Calculated properties

rev-vdW-DF2 gives Ir$_{2}$Cu$_{3}$Al$_{5}$ (C2/m) a density of states within about 0.4 eV of the Fermi level of 0.307 states/eV per atom.

BEEF-vdW predicts that Nb$_{12}$Ga$_{6}$BC$_{5}$ (P$\bar{3}$1m) has a density of states within about 0.4 eV of the Fermi level of 0.412 states/eV per atom.

HSE predicts that a Li atom occupying a Ge lattice site in A15 niobium-germanium (Pm$\bar{3}$n) (25% Li-doped) (remark: doubtful: the average over energy may be far from the value at the Fermi level itself, and can even change the other way) has a density of states within about 0.4 eV of the Fermi level of 0.885 states/eV per atom.

r2SCAN+rVV10 predicts that Mg$_{3}$Y$_{3}$Rh$_{2}$Zn (P31m) has a density of states within about 0.4 eV of the Fermi level of 0.622 states/eV per atom.

r²SCAN gives Ag substituting for Rh in YRh2Zn3 (P6/mmm) (1 in 12) a density of states within about 0.4 eV of the Fermi level of 0.534 states/eV per atom.

GGA-PBEsol predicts that an In atom occupying a Sb lattice site in ScHfSb (P4/nmm) (on 1 of 8 sublattice sites) has a density of states within about 0.4 eV of the Fermi level of 0.787 states/eV per atom.

GGA-PBEsol predicts that a W atom occupying a Mo lattice site (site 3 of 3) in Nb$_{6}$Mo$_{5}$Ge (C2/m) (on 1 of 10 sublattice sites) has a density of states within about 0.4 eV of the Fermi level of 0.628 states/eV per atom.

vdW-DF3-opt2 gives BaNiSb (P2$_{1}$3) a density of states within about 0.4 eV of the Fermi level of 0.635 states/eV per atom.

OFR2 gives In substituting for Mg in MgAg4Al2 (R-3m) (1 in 4) a density of states within about 0.4 eV of the Fermi level of 0.303 states/eV per atom.

rev-vdW-DF2 predicts that TiZrSeO5 (Pm) has a density of states within about 0.4 eV of the Fermi level of 0.268 states/eV per atom, a spin polarisation near the Fermi level of 23.77 % and a largest spin moment on one atom of 0.106 μB.

GGA-PBEsol gives a neutral Ge-on-Fe antisite in FeAlGe (I4mm) (27-atom cell) a density of states within about 0.4 eV of the Fermi level of 0.409 states/eV per atom, a spin polarisation near the Fermi level of -6.66 %, a net spin moment of the cell of 9.432 μB and a largest spin moment on one atom of 1.285 μB.

HISS gives a neutral vacancy on the As sublattice in La$_{6}$Sb$_{3}$As$_{2}$Te (C2/m) (periodic cell with 36 atoms) a density of states within about 0.4 eV of the Fermi level of 0.279 states/eV per atom.

r²SCAN predicts that RhNiSi$_{3}$Ge (Pm) has a density of states within about 0.4 eV of the Fermi level of 0.220 states/eV per atom and an energy of mixing from RhNiSi4 and RhNiGe4 in the R-3m structure of 20.72 meV/atom.

rVV10 predicts that a Cl atom occupying a S lattice site (site 4 of 5) in Hf$_{2}$TaS$_{5}$Te (P3m1) (on 1 of 20 sublattice sites) has a density of states within about 0.4 eV of the Fermi level of 0.431 states/eV per atom.

GGA-PBEsol predicts that a Cd atom occupying a Sn lattice site in Ti$_{3}$Sn (Pm$\bar{3}$m) (on 1 of 8 sublattice sites) has a density of states within about 0.4 eV of the Fermi level of 1.439 states/eV per atom.

r²SCAN predicts that a Ba atom occupying a La lattice site (next to 2 As, 1 Sb and 3 Te) in La$_{6}$Sb$_{2}$AsTe$_{3}$ (P$\bar{1}$) (on 1 of 18 sublattice sites) has a density of states within about 0.4 eV of the Fermi level of 0.419 states/eV per atom.

r²SCAN predicts that a Sc atom occupying a Ti lattice site (14-fold site) in Ti$_{5}$Ni$_{3}$ (P4/mmm) (on 1 of 20 sublattice sites) has a density of states within about 0.4 eV of the Fermi level of 0.998 states/eV per atom.

r²SCAN gives In substituting for Ti in Ti2MnSe6 (C2/m) (1 in 6) a density of states within about 0.4 eV of the Fermi level of 0.268 states/eV per atom, a spin polarisation near the Fermi level of 23.44 %, a net spin moment of the cell of 8.739 μB and a largest spin moment on one atom of 3.310 μB.

r²SCAN predicts that a Zn atom occupying an Ag lattice site in L12 Ag$_{3}$In (on 1 of 24 sublattice sites) (remark: doubtful) has a density of states within about 0.4 eV of the Fermi level of 0.296 states/eV per atom.

MS-B86bl gives a neutral vacancy on the P sublattice in YbRu$_{2}$P$_{2}$ (I4/mmm) (periodic cell with 25 atoms) a density of states within about 0.4 eV of the Fermi level of 0.494 states/eV per atom.

r²SCAN predicts that Sc$_{4}$CNO$_{2}$ (I4/mmm) has a density of states within about 0.4 eV of the Fermi level of 0.189 states/eV per atom.

HISS gives a neutral vacancy on the Zr sublattice (site 2 of 3) in Zr$_{5}$C$_{3}$N$_{2}$ (R$\bar{3}$m) (periodic cell with 40 atoms) a density of states within about 0.4 eV of the Fermi level of 0.120 states/eV per atom.

OFR2 predicts that Sr substituting for K in KPtF6 (R-3m) (25% Sr) has a density of states within about 0.4 eV of the Fermi level of 0.864 states/eV per atom.

HSE03 gives a Li atom occupying a Ge lattice site in tantalum digermanide (P3$_{2}$12) (on 1 of 18 sublattice sites) a density of states within about 0.4 eV of the Fermi level of 0.254 states/eV per atom.